DFT results

Calculations on the reaction C2H3O2* + H* → AcOH at a full inhibitor layer of acetic acid (bound by AcOH + OH* → C2H3O2* + H2O; 3.4 per nm²) on a-SiO2 with a surface OH coverage of 4.1 per nm² (1.45 nm² periodic slab model) with r2SCAN+rVV10 (remark: one patch of a glass that a learned potential made; the slab has a lower form) yield a d_TS(H–O) of the bond formed in the reaction of 1.11 Å, a d_TS(O–Si) of the bond formed in the reaction of 2.01 Å, a d_TS(O–H) of the bond cleaved in the reaction of 1.34 Å, a d_TS(O–Si) of the bond cleaved in the reaction of 1.78 Å, a lower bound on the imaginary frequency of the transition state of 643 cm-1 and a zero-point energy change from the reactant state to the transition state of -0.12 eV. With r2SCAN+rVV10, we obtain for the reaction O-H* + MoO2(acac)2 → O-MoO(OH)(acac)2* (MoO2(acac)2 = bis(acetylacetonato)dioxomolybdenum) on amorphous WO3 with an OH density of 4.1 nm⁻², as a model of native W oxide (1.46 nm² periodic slab model) (remark: one patch of a glass that a learned potential made) a d_TS(H–O) of the bond formed in the reaction of 1.01 Å, a d_TS(Mo–O) of the bond formed in the reaction of 2.62 Å, a d_TS(O–H) of the bond cleaved in the reaction of 1.58 Å and a lower bound on the imaginary frequency of the transition state of 63 cm-1. With r2SCAN+rVV10, we obtain for the reaction OH* + BuCCH → C6H9* + H2O (BuCCH = 1-hexyne) on a-Al2O3 with a surface OH coverage of 7.2 per nm² (1.11 nm² periodic slab model) (remark: one patch of a glass that a learned potential made; the slab has a lower form) a d_TS(H–O) of the bond formed in the reaction of 1.12 Å, a d_TS(Al–C) of the bond formed in the reaction of 2.65 Å, a d_TS(C–H) of the bond cleaved in the reaction of 1.47 Å and a lower bound on the imaginary frequency of the transition state of 184 cm-1. With r2SCAN+rVV10, we obtain for the reaction BuPO3H2 → O2P(OH)Bu* + H* (by O-H scission; BuPO3H2 = butylphosphonic acid) on a-TiO2 with a surface OH coverage of 4.1 per nm² (1.46 nm² periodic slab model) (remark: one patch of a glass that a learned potential made) a d_TS(H–O) of the bond formed in the reaction of 1.30 Å, a d_TS(O–Ti) of the bond formed in the reaction of 2.47 Å, a d_TS(O–H) of the bond cleaved in the reaction of 1.13 Å and a lower bound on the imaginary frequency of the transition state of 461 cm-1.